| Compound | System | Method | Shortest P–S separation, defect charge +3 [angstrom] | Δr(P) from the lattice site, q = +3 [angstrom] | Shortest P–S separation, defect charge +1 [angstrom] | Δr(P) from the lattice site, q = +1 [angstrom] | Shortest P–S separation, defect charge 0 [angstrom] | Δr(P) from the lattice site, q = 0 [angstrom] |
|---|---|---|---|---|---|---|---|---|
| sphalerite (SZn) | P_{Zn} defect | DFT-HSE06 | 2.08 | 0.01 | 2.21 | 0.21 | 2.26 | 0.80 |